First-principles data

We ran DD-r2SCANH with spin-orbit coupling on pyrochlore Lu2Ge2O7 and found that its bandgap difference (lowest direct − fundamental, DD-r2SCANH) is 0.19 eV. We ran DD-r2SCANH on orthorhombic CsDyZnSe3 [Cmcm, #63] (remark: 4f levels left out) and found that its bandgap difference (lowest direct − fundamental, DD-r2SCANH) is 0.04 eV. When rhombohedral SrGeF6 [R-3, #148] is calculated with DD-r2SCANH with spin-orbit coupling, the bandgap difference (lowest direct − fundamental, DD-r2SCANH) is 0.00 eV. When ScSbO3 [Pnma] is calculated with DD-r2SCANH with spin-orbit coupling, the bandgap difference (lowest direct − fundamental, DD-r2SCANH) is 0.21 eV. We ran DD-r2SCANH with spin-orbit coupling on 2H-MoTe2 and found that its bandgap difference (lowest direct − fundamental, DD-r2SCANH) is 0.11 eV. We ran DD-r2SCANH on monoclinic MgSc4Al6O16 [P2/c, #13] and found that its bandgap difference (lowest direct − fundamental, DD-r2SCANH) is 0.13 eV. We ran DD-r2SCANH with spin-orbit coupling on rhombohedral ordered LiTa0.5Nb0.5O3 [R3, #146] and found that its bandgap difference (lowest direct − fundamental, DD-r2SCANH) is 0.08 eV. We ran DD-r2SCANH with spin-orbit coupling on Ba8Bi3AsSe2 [P1] and found that its bandgap difference (lowest direct − fundamental, DD-r2SCANH) is 0.00 eV. When orthorhombic ZnO [Immm, #71] is calculated with DD-r2SCANH with spin-orbit coupling, the bandgap difference (lowest direct − fundamental, DD-r2SCANH) is 0.18 eV. We ran DD-r2SCANH on Mg2TiO4 [P4122] and found that its bandgap difference (lowest direct − fundamental, DD-r2SCANH) is 0.00 eV. We ran DD-r2SCANH with spin-orbit coupling on rhombohedral Ba2ZrNbO6 [R3, #146] and found that its bandgap difference (lowest direct − fundamental, DD-r2SCANH) is 0.38 eV. We ran DD-r2SCANH on monoclinic Mg3(PO4)2 [P2_1/c, #14] and found that its bandgap difference (lowest direct − fundamental, DD-r2SCANH) is 0.03 eV.